α-MoMnO4 (space group C2/m) by r2SCAN+U => density 4.14 g/cm³, energy above competing phases 18 meV/atom; vs experiment: density = 4.05 g/cm³
tetragonal SnCdNa2S4 (space group I-4) by r2SCAN => bulk modulus 30 GPa
monoclinic Ti4Ge3Si (space group P21/m), (012) surface by r2SCAN => work function 4.06 eV
monoclinic In2ZnAg2S5 (space group Cm), H interstitial by a hydrogen-like model (on r2SCAN's band mass) (remark: a hydrogen-like estimate) => defect's donor level, below the conduction-band bottom 0.02 eV, defect's deepest level, from the nearer band edge 0.02 eV
hexagonal InGaO3 (space group P63/mmc), (10-10) surface by r2SCAN+rVV10 => semilocal electron affinity 4.38 eV, semilocal ionisation energy 6.61 eV
orthorhombic LiSi2N3 (space group Cmc21), O incorporated on the N sublattice by the study of a defect in HSE06 (on r2SCAN's structures) => defect's acceptor level by HSE06, above the valence-band top 4.80 eV, defect's deepest level by HSE06, from the nearer band edge 1.71 eV, dopant donor level below the conduction-band bottom, by HSE06 1.71 eV
Hf2O (space group P-31m) by r2SCAN+rVV10 => shear modulus 115 GPa, Young's modulus 288 GPa
trigonal Nb6TlTe8 (space group P-3) by r2SCAN => bulk modulus 68 GPa
orthorhombic CaSrSi (space group Pnma) by an optimally tuned hybrid with spin-orbit coupling => calculated band gap 0.81 eV
tetragonal Al2NiCo (space group P4/mmm) by r2SCAN => spin polarisation of the current, negative for the minority spin 44 %, lowest plasma frequency of any direction 5.56 eV, highest plasma frequency of any direction 6.37 eV, resistivity times mean free path 9.7 10⁻¹⁶ Ω m², resistivity times mean free path, along the best axis 8.9 10⁻¹⁶ Ω m², resistivity times mean free path, along the worst axis 11.9 10⁻¹⁶ Ω m²
CrVO4-type InPO4 by r2SCAN => net magnetic moment 0.00 μB/atom
monoclinic CuZr2 (space group C2/m), (010) surface by r2SCAN => surface energy 1.77 J/m2